DFT results

Ga3AlP3As [R3m] (+3% biaxial (0001) strain at constant perpendicular cell length) was studied in GFN1-xTB (tight binding), where its energy relative to the unstrained cell equals 18.99 meV/atom and its mean in-plane stress, positive in tension equals 4.216 GPa.
FePtNi6 [Fm-3m] (-2% biaxial strain parallel to (111)) was studied in MACE-MPA-0 (machine-learned potential), where its energy relative to the unstrained cell equals 13.96 meV/atom and its mean in-plane stress, positive in tension equals -10.00 GPa.
Zn3In2Si3N8 [Pm] (under uniaxial strain of -0.5% in the [100] direction) was studied in PET-OMAD-S (machine-learned potential), where its energy relative to the unstrained cell equals 0.192 meV/atom and its uniaxial stress, positive in tension equals -1.063 GPa.
Mg2CdZn5O8 [R3m] (+1.5% biaxial (0001) strain at constant perpendicular cell length) was studied in DFT (PBE), where its energy relative to the unstrained cell equals 3.655 meV/atom and its mean in-plane stress, positive in tension equals 3.807 GPa.
NaHSeO4 [P21/c] (under uniaxial strain of +1.2% in the [001] direction) was studied in DFT (PBE), where its energy relative to the unstrained cell equals 0.109 meV/atom and its uniaxial stress, positive in tension equals 0.288 GPa.
HfNbTi2O8 [Cm] (-1.6% biaxial strain parallel to (100)) was studied in SevenNet-l3i5 (machine-learned potential), where its energy relative to the unstrained cell equals 4.669 meV/atom and its mean in-plane stress, positive in tension equals -3.473 GPa.
PtNiAl3 [P3m1] (-1% biaxial strain in the (11-20) plane) was studied in PET-OMat-S (machine-learned potential), where its energy relative to the unstrained cell equals 2.614 meV/atom and its mean in-plane stress, positive in tension equals -2.827 GPa.
KLaSn2O6 [P4/mmm] (under uniaxial strain of -1% in the [001] direction) was studied in DFT (PBEsol), where its energy relative to the unstrained cell equals 1.118 meV/atom and its uniaxial stress, positive in tension equals -2.675 GPa.